| Formula | Symmetry | Theory | Remark | E_form [eV per atom] | measured |
|---|---|---|---|---|---|
| CsKLiSb | P21/m | HSE06 | - | -0.54 | - |
| tetragonal Mn4FeCo3Al4 | I4mm | N12 | - | -0.38 | - |
| trigonal Ti2SnO6 | P-31m | r2SCAN | - | -2.80 | - |
| tetragonal Mo2WPt12 | I4/m | BEEF-vdW | doubtful: it includes the strain energy of another functional's geometry | -0.23 | - |
| tetragonal Sc5SiTe4 | I4/m | HSE06 | doubtful: it includes the strain energy of another functional's geometry | -1.24 | - |
| orthorhombic Nb5Ru6Pt | Immm | r2SCAN | - | -0.32 | - |
| tetragonal ScTa2Ga4 | I4/mmm | r2SCAN-L | doubtful: it includes the strain energy of another functional's geometry | -0.36 | - |
| orthorhombic Zr2CoPt | Pmc2_1 | r2SCAN | - | -0.70 | - |
| trigonal InAl2 | P-3m1 | WC | doubtful: it includes the strain energy of another functional's geometry | 0.14 | - |
| orthorhombic Mg4Zn4S3O2SeTe2 | Pmm2 | LAK | doubtful: it includes the strain energy of another functional's geometry | -1.24 | - |
| trigonal Pt7Ag2 | P-31m | PBEsol | - | 0.02 | - |
| Ti2RuAu | P4/mmm | r2SCAN | - | -0.56 | - |
| La2InGa | Fm-3m | PET-OMat-S (machine-learned potential) | - | -0.52 | - |
| hexagonal Cu3In | P6_3/mmc | TPSS | doubtful: it includes the strain energy of another functional's geometry | 0.00 | - |
| V2CS | R-3m | HSE06 | doubtful: it includes the strain energy of another functional's geometry | -0.77 | - |
| rhombohedral silver chloride (AgCl) | R3m | HSE06 | doubtful: it includes the strain energy of another functional's geometry | -0.60 | AgCl (cubic, Fm-3m): formation enthalpy -127 kJ/mol (293 K) |